α-cristobalite SiO$_{2}$(101) at a single-silanol coverage of 4.9 groups/nm², etch step (*O)3SiCl + Cl2(g) → (*O)2SiCl2 + *OCl (Cl2 breaking the Si-O back bond), 1.63 nm² surface cell | HSE06-D3(BJ)//r²SCAN+rVV10 | calculated gap between the highest occupied and lowest unoccupied levels of the thin slab before reaction, including surface states: 7.70 eV | E$_{HOMO}$ (slab, before reaction, vs. vacuum): -9.13 eV | lowest unoccupied orbital energy of the initial slab on the absolute vacuum scale: -1.43 eV | calculated E$_{g}$ of the thin slab at the TS, surface states included: 5.09 eV | calculated energy gap E$_{g}$ of the thin slab with its surface states after reaction, before product desorption: 5.42 eV
otherwise H-passivated Si(001)-(2 × 1) surface, reaction F* + H* → HF(g) (recombinative desorption) at the two atoms of one dimer (Si-F and Si-H), 2.36 nm² supercell | HSE06-D3(BJ)//r²SCAN+rVV10 (remark: its k-points omit Γ, so the gap may be too wide) | calculated gap between the highest occupied and lowest unoccupied levels of the unreacted thin slab (surface states included): 2.39 eV | pre-reaction HOMO level of the slab relative to E$_{vac}$: -5.73 eV | position of the initial slab's lowest empty electronic state relative to E$_{vac}$: -3.34 eV | calculated thin-slab E$_{g}$ including surface states after reaction and desorption of any gaseous byproduct: 1.55 eV | highest occupied level of the slab relative to the vacuum level after the reaction and removal of any gaseous product: -5.34 eV | lowest unoccupied energy level of the product slab with respect to vacuum, without any gaseous by-product: -3.79 eV
bare (0001) surface of β-Si$_{3}$N$_{4}$, etch step CH2F2(g) → CH2F (on 1 N) + F (on 1 Si) (CH2F2 breaking its C-F bond), 1.50 nm² surface cell | HSE06-D3(BJ)//r²SCAN+rVV10 (remark: the surface is metastable, as it has a lower form) | calculated gap between the highest occupied and lowest unoccupied levels of the thin slab before reaction, including surface states: 3.77 eV | E$_{HOMO}$ (slab, before reaction, vs. vacuum): -6.76 eV | lowest unoccupied orbital energy of the initial slab on the absolute vacuum scale: -2.99 eV | calculated E$_{g}$ of the thin slab at the TS, surface states included: 1.39 eV | calculated energy gap E$_{g}$ of the thin slab with its surface states after reaction, before product desorption: 2.68 eV
Si$_{0.5}$Ge$_{0.5}$(100)(2×1) with two H per dimer (one on each atom), etch step (*Si)2Ge(OH)2 + H2O(g) + H2O(g) → (*Si)Ge(OH)3 + *SiH + H2O(g) (H2O breaking the Ge-Si back bond, with a second H2O as the proton's relay; once the site has reacted with 1 H2O), site: Ge, initial bonds: O 1.79 Å, O 1.81 Å, Si 2.40 Å, Si 2.41 Å, bond broken: 2.40 Å, cell area: 1.22 nm² | HSE06-D3(BJ)//r²SCAN+rVV10 (remark: its k-points omit Γ, so the gap may be too wide; one random arrangement of the alloy) | calculated gap between the highest occupied and lowest unoccupied levels of the thin slab before reaction, including surface states: 2.08 eV | E$_{HOMO}$ (slab, before reaction, vs. vacuum): -5.33 eV | lowest unoccupied orbital energy of the initial slab on the absolute vacuum scale: -3.25 eV | calculated E$_{g}$ of the thin slab at the TS, surface states included: 1.95 eV | calculated band gap E$_{g}$ of the thin slab after reaction (surface states included, any gas-phase product removed): 2.18 eV | highest occupied energy level of the slab relative to vacuum after the reaction step and removal of any gaseous product: -5.21 eV
(110) surface of germanium with every outermost atom terminated by a single hydrogen atom, etch step (*Ge)(*GeH)2GeH + MeOH(g) → (*Ge)(*GeH)2Ge(OCH3) + H2(g) (MeOH replacing H), 1.36 nm² surface cell | HSE06-D3(BJ)//r²SCAN+rVV10 (remark: its k-points omit Γ, so the gap may be too wide) | calculated gap between the highest occupied and lowest unoccupied levels of the thin slab before reaction, including surface states: 2.47 eV | E$_{HOMO}$ (slab, before reaction, vs. vacuum): -5.15 eV | lowest unoccupied orbital energy of the initial slab on the absolute vacuum scale: -2.68 eV | calculated E$_{g}$ of the thin slab at the TS, surface states included: 2.38 eV | calculated band gap E$_{g}$ of the thin slab after reaction (surface states included, any gas-phase product removed): 2.48 eV | highest occupied energy level of the slab relative to vacuum after the reaction step and removal of any gaseous product: -5.02 eV
AlN(0001), with three F for every four top Al atoms, etch step *AlF + *N + HF(g) + H2O(g) → *AlF-F + *N-H + H2O(g) (HF splitting its H-F bond over AlF and N, with H2O as the proton's relay), initial-state bond distances from one N at the site to Al: 1.91, 1.93, 1.94 and 1.95 Å, surface cell of 1.00 nm² | HSE06-D3(BJ)//r²SCAN+rVV10 (remark: one edge is a state of the slab's back; the polar slab has an unscreened field) | calculated gap between the highest occupied and lowest unoccupied levels of the thin slab before reaction, including surface states: 3.95 eV | E$_{HOMO}$ (slab, before reaction, vs. vacuum): -9.03 eV | lowest unoccupied orbital energy of the initial slab on the absolute vacuum scale: -5.08 eV